- Sr2MgTeO6 in I4/m, ion: Fe3+, site: Mg: r²SCAN+U energy of Fe³⁺'s emission from r2SCAN+U 1.38 eV